{"compound": "monoclinic ZrO2", "space_group": "No. 14", "system": "point defect Cr_Zr, global-minimum configuration found for each charge state", "method": "r²SCAN", "remark": "the supercell may bias an open shell's anisotropy; not checked against measurements", "lowest principal elastic dipole moment at charge 0 (positive sign: defect expands the lattice) [eV]": -14.2, "intermediate eigenvalue of the elastic dipole tensor in charge state 0 (positive for lattice expansion) [eV]": -5.4, "largest principal value of the elastic dipole tensor in charge state 0 (positive for lattice expansion) [eV]": 0.6}
{"compound": "α-quartz SiO2", "space_group": "No. 154", "system": "B_Si-B_Si complex, charge -1, spin 1/2, about C1 symmetry, nucleus: O with 1 B at 1.43 Å and 1 Si at 1.59 Å, 2.4 Å from the atom with the most spin", "method": "HSE06", "l = 1 component of the spin population in the atom's PAW sphere [electrons]": 0.027}
{"compound": "reaction Rh(acac)3(g) + 57/2 O3(g) → Rh(s) + 9 CO2(g) + 6 CO(g) + 57/2 O2(g) + 21/2 H2O(g)", "system": "acac: acetylacetonate", "method": "ωB97M-V with measured sublimation enthalpies", "remark": "this method missed its lab check", "ΔH_r at 298 K [eV]": -111.28}
{"compound": "Y-substituted rutile TiO2 with interstitial hydrogen (8-f.u. supercell, 1 Y_Ti, 1 H_i)", "system": "configuration: lowest energy found, geometry: stress-free, space group: P1, axes: ideal rutile with a ≤ b, single domain, 0 K, fixed strain", "method": "r2SCAN+rVV10 with PBEsol's Born charges and ε∞", "remark": "this method missed its lab check; the cell is polar, so this may be a frozen ferroelectric's response; undoped rutile TiO2 comes out much too soft", "minimum eigenvalue of the total (electronic + ionic) dielectric tensor": 29.0, "intermediate principal static dielectric constant": 70.0, "largest principal component of the total (electronic + ionic) static dielectric tensor": 99.4}
{"compound": "Ni + I system (two neutral atoms in free space)", "system": "ΔE = E_pair − ΣE_atom, lowest electronic state identified", "method": "scalar-relativistic LDA", "remark": "not checked against measurements", "interatomic potential at 0.7 Å [eV]": 681.6, "interatomic potential at 0.8 Å [eV]": 415.3, "interatomic potential at 0.9 Å [eV]": 252.4, "interatomic potential at 1 Å [eV]": 152.0, "interatomic potential at 1.1 Å [eV]": 92.58, "interatomic potential at 1.2 Å [eV]": 57.23}
{"compound": "monoclinic HfO2", "space_group": "No. 14", "system": "point defect Ni_Hf, spin state with total moment 2 μB for defect charge -2 and 1 μB for defect charge -3", "method": "r²SCAN", "remark": "one vibration describes it poorly; such values missed their lab check", "Huang–Rhys factor on the q = -2 potential energy surface, starting from the q = -3 structure": 59, "effective mode energy in charge state -2, one-dimensional -2/-3 configuration coordinate [meV]": 24, "effective mode energy in charge state -3, one-dimensional -2/-3 configuration coordinate [meV]": 18}
{"compound": "wurtzite Al0.83Sc0.17N doped with 12.5% Gd on the cation sites", "system": "zero stress, one Al34Sc8Gd6N48 SQS supercell, coherent switching path through the planar layered-hexagonal structure", "method": "PBEsol", "switched charge density along c divided by two (P_s) [μC/cm²]": 110.4}
{"compound": "TiBr4(ads) on a-Al2O3, OH site density 7.2 /nm²", "system": "adsorbed as the whole molecule, 0.90 per square nanometre", "method": "r2SCAN+rVV10", "remark": "partly dissociated, with a bond stretched by over 18%; one small patch, and a learned potential made the glass; the surface is metastable, as it has a lower form; a bond of the surface opens", "distortion energy of the surface on adsorption [eV]": 3.01, "deformation energy of the adsorbate [eV]": 2.53, "adsorbate-slab interaction energy, excluding deformation energies [eV]": -7.26, "ΔE_c,nl on adsorption (nonlocal dispersion term) [eV]": -0.60, "ΔE_ZPE on adsorption [eV]": 0.01, "harmonic wavenumber of the highest-frequency adsorbate mode [1/cm]": 373}
{"compound": "amorphous carbon-doped silicon oxide (SiCOH) with a methyl/Si molar ratio of one third (represented by Si30C10O55H30)", "system": "one Xe atom, guest stationary in the most stable position of one cell, its centre 3.25 Å from the nearest atom of the empty glass, nearest guest–host pair Xe–H at 3.30 Å", "method": "r2SCAN+rVV10", "remark": "the glass is a bond-switching model", "Bader atomic charge Q(Xe) [e]": 0.02, "largest single-atom displacement of the glass network [Å]": 0.08, "strain energy of the glass network [eV]": 0.00}
{"compound": "gas-phase reaction InBr3(SMe2) → InBr3 + Me2S", "method": "a collision-limit estimate on PBE0-D3(BJ)", "remark": "not checked against measurements", "log₁₀ of the upper-bound high-pressure-limit rate coefficient in s⁻¹ at 200 °C": 6.2, "log₁₀ of the upper-bound high-pressure-limit rate coefficient in s⁻¹ at 300 °C": 8.3, "log₁₀ of the upper-bound high-pressure-limit rate coefficient in s⁻¹ at 400 °C": 9.8}
{"compound": "one Cu atom filling a single Co vacancy 1.9 Å beneath the Co/Si-terminated (110) facet of CoSi2", "method": "RPBE on rescaled rev-vdW-DF2 geometries", "remark": "the same calculation in rev-vdW-DF2 missed its lab check on pure metals", "formation energy of substitutional Cu on the Co site, referenced to solid Cu and ferromagnetic solid Co [eV]": 1.34, "impurity segregation energy, E(this site) − E(same site type 3.8 Å deep) [eV]": -0.08}
{"compound": "aqueous cleavage of the Sb-O bond of Sb(OH)2-OSb(OH)2 (a cluster model of the native oxide of a III-V compound of Sb) by acid hydrolysis with H3O⁺", "system": "associative attack at 1 molar etchant, with 3 more water molecules included explicitly", "method": "ωB97M-V/C-PCM//B3LYP-D4", "remark": "this method missed its lab check; in ωB97M-V/SMD it lies below a neighboring minimum, so is no barrier from that side; probably too high, as the hydronium must stay beside the bond", "free energy of the Sb–O bond-forming transition state TS1 relative to the isolated reactants at 25 °C [kJ mol⁻¹]": 28.6}
{"compound": "gaseous SnClI3⁺", "system": "doublet, cation of: chlorotriiodotin", "method": "ωB97X-D3(BJ)", "minimum I atomic spin population (Hirshfeld)": -0.01, "maximum Hirshfeld atomic spin population for I": 0.50}
{"compound": "gaseous ZnH(NHtBu)", "system": "name: (tert-butylamido)hydridozinc", "method": "PBE0-D3(BJ)//ωB97X-D3(BJ)", "remark": "not checked against measurements", "ionisation energy (vertical) [eV]": 7.89, "adiabatic ionization energy [eV]": 7.69}
{"compound": "amorphous indium zinc oxide with an atomic In:Zn ratio of 1:1", "system": "Zn atom (bonded to 4 O at 1.91 to 2.03 Å) (the highest in coupling of 3 such), quenched structure 1, no defects", "method": "HSE06 on r2SCAN geometries", "remark": "such values missed their lab check; a learned potential made the glass; the sign means little, as η is near 1", "⁶⁷Zn quadrupolar coupling constant C_Q [MHz]": 15.9}
{"compound": "isolated AlN(0001) slab of 4 cation planes built from the P6_3mc wurtzite phase", "system": "2×2 cell, with 1 × (N³⁻ added on the positive face and N³⁻ taken off on the negative face) per 33 Å² cell", "method": "r2SCAN+rVV10", "remark": "not checked against measurements", "cation Bader charge averaged over cation layer 1 (layer 1 at the positive polar face) [e]": 2.37, "cation Bader charge averaged over cation layer 2 (layer 1 at the positive polar face) [e]": 2.41, "cation Bader charge averaged over cation layer 3 (layer 1 at the positive polar face) [e]": 2.42, "cation Bader charge averaged over cation layer 4 (layer 1 at the positive polar face) [e]": 2.29}
{"compound": "alpha-Ga2O3", "space_group": "No. 167", "system": "point defect Ta_Ga, 1E20 defects/cc, defect charge +2, free-carrier scattering off", "method": "HSE06 (partly with r2SCAN force constants) + T-matrix and Boltzmann transport", "remark": "the same calculation in r2SCAN missed its lab check on dopants that give free carriers", "average defect scattering rate of 1.5 THz phonons from mass contrast alone [ns⁻¹]": 0.92, "average defect scattering rate of 2 THz phonons from mass contrast alone [ns⁻¹]": 4.5, "average defect scattering rate of 3 THz phonons from mass contrast alone [ns⁻¹]": 99, "average defect scattering rate of 4 THz phonons from mass contrast alone [ns⁻¹]": 60, "average defect scattering rate of 6 THz phonons from mass contrast alone [ns⁻¹]": 42, "average defect scattering rate of 8 THz phonons from mass contrast alone [ns⁻¹]": 39}
{"compound": "amorphous Si3N4 with 4.3×10¹⁴ cm⁻² NH2 and 4.3×10¹⁴ cm⁻² NH", "system": "MoCl5 adsorbed on a full inhibitor layer of butanoic acid (bound by nPrCOOH + NH2* → C4H7O2* + NH3; 4.3 per nm²), less one molecule per cell,, 1.16 nm² surface unit cell", "method": "HSE06-D3(BJ)//r2SCAN+rVV10", "remark": "not checked against measurements; one patch of a glass that a learned potential made; the slab has a lower form", "molecular ΔE_ads (negative for binding) [eV]": -0.99}
{"compound": "clean (111) surface of platinum", "system": "reaction MoCl5 → MoCl4* + Cl* at a full inhibitor layer of acetic acid (bound by AcOH → C2H3O2* + ½ H2; 7.2 per nm²), 1.67 nm² surface unit cell", "method": "r2SCAN+rVV10", "remark": "not checked against measurements; a surface atom is drawn up, over an unknown barrier; includes a rearrangement of the surface; the inhibitors move aside, over an unknown barrier", "reaction energy from the separated reactants to the adsorbed products [eV]": -0.24}
{"compound": "adsorbate-free As-terminated Si(001) surface with 2×1 periodicity", "system": "reaction Ge (adatom) + As (top layer) → Ge (top layer) + As (adatom) (incorporation of an adatom), surface cell area 2.36 nm²", "method": "r2SCAN+rVV10", "remark": "not checked against measurements; includes a rearrangement of the surface", "incorporation energy ΔE (exothermic negative) [eV]": 0.51}
{"compound": "polar o-HfO2 with 6.25% of the cations replaced by Gd and 1.56% of the O sites left vacant as compensation", "system": "film orientation (001), biaxial strain -1%, alloy model: one Hf30Gd2O63 SQS, domain state: single, tensor axes: 1 = long axis, 3 = P direction from the fluorite reference", "method": "PBEsol", "remark": "not checked against measurements", "elastic constant C44 [GPa]": 87, "elastic constant C55 [GPa]": 85, "elastic constant C66 [GPa]": 125}
{"compound": "electron-attachment-induced cleavage of vapor-phase ScCl3(OH2) into neutral ScCl2(OH2) and the atomic chlorine anion", "method": "CCSD(T)//ωB97X-D3(BJ)", "remark": "not checked against measurements", "0 K thermochemical threshold energy [eV]": 1.85}
{"compound": "reaction InCl2Br(g) + e⁻ → InClBr⁺(g) + Cl(g) + 2e⁻", "method": "B2GP-PLYP-D3(BJ)//ωB97X-D3(BJ)", "remark": "not checked against measurements", "0 K thermochemical threshold energy [eV]": 11.54}
{"compound": "Si0.5Ge0.5(100)-(2×1), initially with one Cl on each dimer atom, in which 3.3 Cl per nm² have been swapped for F", "system": "reaction Cl(surface) + HF(g) → F(surface) + HCl(g), surface unit cell of 1.23 nm²", "method": "(RPA+rSE)@PBEsol//r2SCAN+rVV10", "remark": "r2SCAN+rVV10 missed its lab check on metals; one random arrangement of the alloy", "mean energy of reaction for building up this coverage from zero [eV]": -0.24}